formula & symmetry & case & method & remark & result \\
\hline
Ga(HS)(H2O)5²⁺ (aq) & - & octahedral, singlet; ligand, in any protonation state: sulfide & ωB97M-V/SMD//B3LYP-D4 with no outer waters & - & Wiberg bond order from Ga to HS 0.90; Wiberg bond index for Ga–O(aqua) 0.36 \\
α-cristobalite SiO2(101) with 4.9 F per nm² & - & etch step (*O)SiF3 + CH3F(g) → *OCH3 + SiF4(g) (CH3F breaking the last Si-O back bond; once the site has reacted with 2 HF), 1.63 nm² cell & r²SCAN+rVV10 & - & change in zero-point energy from the adsorbed state to the transition state -0.07 eV; ZPE(TS) − ZPE(separated reactants) -0.02 eV; zero-point energy contribution to the adsorption energy prior to reaction 0.05 eV; ZPE(separated products) − ZPE(separated reactants) 0.03 eV \\
gas-phase dissociative ionization e⁻ + Mo(O)MeCl → MoOCl⁺ + CH3 + 2 e⁻ & - & - & PBE0-D3(BJ)//ωB97X-D3(BJ) & not checked against measurements & thermochemical threshold at 0 K 11.09 eV \\
h-boron nitride & - & point defect H_i, at the measured lattice, charge 0, spin 1/2, about C3v symmetry & DD-PBE0 on HSE06 geometries & this charge is never the stable one & combined contribution of all boron atoms to the net spin magnetisation 0.08 electrons; combined contribution of all hydrogen atoms to the net spin magnetisation 0.44 electrons; combined contribution of all nitrogen atoms to the net spin magnetisation 0.48 electrons \\
the reaction Ti(CH3)* → Ti(CH2)* + H* on Si-terminated TiSi(210) (axes b < c < a) & - & - & RPBE//rev-vdW-DF2 & - & Ea from the adsorbed reactant 1.08 eV \\
ordered Hf0.5Zr0.5O2 & Pc, No. 7 & point defect Va_Hf, polar orthorhombic phase, Hf and Zr in alternate (001) planes, charge -1, spin 1/2, about C1 symmetry, nucleus: Zr with 7 O at 2.05 to 2.33 Å, 4.18 Å from the atom with the most spin & HSE06 & the state is in doubt; the isotropic part is numerically unsure by about 3 MHz; the isotropic part lacks core polarization & A(⁹¹Zr) principal value (smallest in magnitude) -0.51 MHz; ⁹¹Zr hyperfine interaction tensor eigenvalue of second-largest magnitude -0.67 MHz; largest-magnitude principal value of the ⁹¹Zr hyperfine tensor -1.09 MHz \\
gas-phase reaction SiH2(NEt2)2 → SiH2(NHEt)(NEt2) + C2H4 & - & - & transition-state theory on ωB97M(2)//PBE0-D3(BJ) & not checked against measurements & log10(k∞/s⁻¹) at 200 °C -19.1; log10(k∞/s⁻¹) at 300 °C -13.5; log10(k∞/s⁻¹) at 400 °C -9.5 \\
[Mg(HO2)(H2O)5]⁺ in aqueous solution & - & octahedral, singlet, ligand bound by 1 O, protonated at O; ligand, in any protonation state: peroxide & ωB97M-V/SMD//B3LYP-D4 with no outer waters & - & Wiberg bond index between Mg and the ligand O atom 0.13; Wiberg bond index for Mg–O(aqua) 0.09 \\
SiHMe3 adsorbed on bare TiN(111), ending in Ti & - & coverage 1.08 per nm², reacted: split into SiC3H7 (on Ti) and 3 × H (on Ti), 1 Si-H and 2 C-H bonds opened & r²SCAN+rVV10 & this method missed its lab check; the slab's magnetism is unchecked; the slab's magnetism is probably much exaggerated; other products may be lower & adsorption energy of the reacted state relative to the gas-phase molecule (negative if exothermic) -5.02 eV \\
wurtzite GaN & P63mc & Sr on Ga's site, in the growth that favours it most, with chemical potentials relative to the elements of -1.27 eV for Sr and -0.27 eV for Ga & r²SCAN with HSE06 band edges + a polaron self-interaction correction & not converged with the cell's size; not checked against measurements & energy of formation for net charge 0 with the electron chemical potential at the VBM 4.35 eV \\
Ru(EtCp)2 adsorbed on a free monolayer of WSe2 & - & coverage 0.66 per nm², intact & r²SCAN+rVV10 & - & surface deformation energy 0.00 eV; adsorbate contribution to the deformation energy 0.02 eV; E_int between the deformed adsorbate and surface -0.68 eV; ΔEc,nl on adsorption (nonlocal dispersion term) -0.57 eV \\
amorphous mixed oxide of indium, gallium and zinc in the atomic proportions 2:1:1 & - & Zn atom (bonded to 4 O; 3.08 Å from the defect) at an O vacancy (charge +2; the missing O was bonded to 1 In and 2 Ga; nearest metals In at 2.0 Å, Ga at 2.6 Å, Ga at 2.7 Å, Zn at 3.1 Å and Zn at 3.3 Å) & HSE06 on r²SCAN geometries & such values missed their lab check; a learned potential made the glass & ⁶⁷Zn quadrupolar coupling constant C_Q 23.1 MHz \\
chlorine-on-oxygen substitutional defect in InGaZnO4 (amorphous) & - & at an O site originally bonded to Ga at 1.83 Å, Zn at 1.93 Å, Zn at 1.96 Å & HSE06 & a learned potential made the glass; not checked against measurements; one site in one model; includes a lasting rearrangement of the glass & (1+/1-) transition level below the conduction band -1.12 eV \\
one Sr atom on a free-standing pristine PtSe2 monolayer with the octahedral 1T structure & - & at the transition state for passing through & r²SCAN+rVV10 & - & out-of-plane distance from the centre plane of the sheet 0.00 Å; Bader partial charge of strontium 1.42 e; atomic moment of strontium by Hirshfeld analysis 0.00 μ_B; total magnetic moment 0 μ_B; minimum Sr–Pt distance 2.76 Å; minimum Sr–Se distance 2.96 Å \\
amorphous HfO2 surface at a coverage of 6.7 OH per nm² & - & N atom (bonded to 2 C and Si, and to Hf of the surface) of intact adsorbed trimethyl(pyrrolidino)silane, coverage 0.84 per nm² & r²SCAN ΔSCF on r²SCAN+rVV10 geometries & its lab check passed, but had no case like this; one small patch, and a learned potential made the glass & N 1s core ionization energy (relative to the vacuum level of the surface with no adsorbate, calibrated using one experimental peak) 403.23 eV \\
the aqueous cleavage of the B-O bond of [B(OH)2F-OSiH3]⁻ (a cluster model of borosilicate glass) by OH⁻ & - & 3 further explicit waters, etchant at 1 mol/L, dissociative path & ωB97M-V/SMD//B3LYP-D4 & this method missed its lab check; continuum solvation is poor at so high a charge & gas-phase electronic contribution to the activation free energy at 25 °C 216.3 kJ mol⁻¹; continuum solvation contribution to the Gibbs energy of activation at 25 °C -204.5 kJ mol⁻¹; ZPE contribution to ΔG‡ at 25 °C 11.5 kJ mol⁻¹; thermal enthalpy correction to ΔG‡ (excluding ZPE) at 25 °C -5.1 kJ mol⁻¹; -TΔS term in the Gibbs free energy barrier at 25 °C 61.6 kJ mol⁻¹ \\
gaseous SeCl(OMe) & - & name: chloro(methoxo)selenium & binary-encounter-Bethe (BEB) theory on Hartree-Fock orbitals with an ωB97M-V threshold & not checked against measurements & maximum total ionisation cross section by electron impact 11.0 Å²; incident electron energy at maximum ionization cross section 74 eV \\
4H-silicon carbide & P63mc, No. 186 & C_Si-F_C, 4H polytype, charge 0, Cs symmetry, atom: the defect's C, with 3 C as neighbours & r2SCAN & - & Einstein frequency along the stiffest axis (all other atoms fixed) 782 cm-1; Einstein-oscillator wavenumber ν̃_E for one atom vibrating along its second-stiffest axis in an otherwise rigid lattice 778 cm-1; lowest vibrational wavenumber from the single-atom partial Hessian (all other atoms frozen) 520 cm-1 \\
bare W(110) slab & - & tetraisopropoxohafnium adsorbed on a full inhibitor layer of aniline (bound by aniline → C6H6N* + ½ H2; 2.0 per nm²), less one molecule per cell,, 1.48 nm² cell, gas at 10 Pa & transition-state theory on optB88-vdW//r²SCAN+rVV10 & not checked against measurements; with estimated vibrations & log10 of the equilibrium fractional coverage by the intact molecule at 250 °C, ignoring reactions 0.0 \\
amorphous mixed oxide of indium, gallium and zinc in the atomic proportions 5:1:3 & - & In atom (bonded to 5 O; to 6 O without the defect; 2.32 Å from the defect) at an O vacancy holding one H (charge +1; as H on metal; the missing O was bonded to 3 In and 1 Zn; nearest metals Zn at 1.8 Å, In at 2.2 Å, In at 2.3 Å, In at 2.5 Å and In at 3.6 Å) & r2SCAN & such values missed their lab check, which had only other elements; a learned potential made the glass & ¹¹⁵In quadrupole coupling C_Q (eQV_zz/h) -205 MHz; quadrupolar asymmetry parameter ηQ 0.31 \\
HCl adsorbed on the hydroxylated (0001) surface of α-Al2O3 carrying 5.1 terminal and 5.1 bridging OH per nm² & - & coverage 0.73 per nm², reacted: split into Cl (unbound) and H (on O), 1 Cl-H bond opened & rev-vdW-DF2//r²SCAN+rVV10 & not checked against measurements; other products may be lower & adsorption energy of the reacted state relative to the gas-phase molecule (negative if exothermic) -1.09 eV \\
amorphous mixed oxide of indium, gallium and zinc in the atomic proportions 3:1:1 & - & O atom (bonded to 2 In and 1 Ga; 3.98 Å from the defect) at interstitial H (charge -1; as H on metal; nearest metals Zn at 1.7 Å, In at 1.9 Å, In at 3.0 Å, In at 3.3 Å and Ga at 3.4 Å) & LAK on r²SCAN geometries & such values missed their lab check; a learned potential made the glass; usually not the lowest form at this charge & electric quadrupole coupling constant C_Q of the O-17 nucleus 4.57 MHz \\
ordered Ga0.125Al0.875N & Cm, No. 8 & point defect Ru_i, an ordered alloy & r²SCAN with HSE06 band edges & a lower state may be missing; less sure for a partly filled d or f shell; an unsure finite-size correction; the host's gap may be too narrow & (3+/2+) triple donor level above the valence band 0.81 eV; (3+/2+) triple donor level below the conduction band 4.42 eV \\
amorphous mixed oxide of indium, gallium and zinc in the atomic proportions 3:1:2 & - & H atom (neighbours In at 1.82 Å (which has 4 O), In at 1.94 Å (4 O); nearest O at 2.58 and 2.58 Å) at an O vacancy holding one H (charge +1; as H on metal; the missing O was bonded to 3 In and 1 Ga; nearest metals In at 2.0 Å, In at 2.2 Å, In at 2.3 Å, Ga at 2.8 Å and Zn at 3.2 Å) & r2SCAN & such values missed their lab check, which had only other elements; a learned potential made the glass & C_Q(²H) 0.051 MHz; quadrupolar asymmetry parameter ηQ 0.58 \\